{"formula": "C₇H₁₄Cl₂N₄O₂Zn", "sg": "P1̄, No. 2", "xc": "r²SCAN+rVV10", "number of 2p electrons per nitrogen atom in filled states": 3.8, "N 2p-band center vs. VBM (occupied states) [eV]": -4.92, "number of 1s electrons per hydrogen atom in filled states": 0.6, "H 1s-band center vs. VBM (occupied states) [eV]": -5.78, "number of 3p electrons per chlorine atom in filled states": 5.7, "Cl 3p-band center vs. VBM (occupied states) [eV]": -1.69}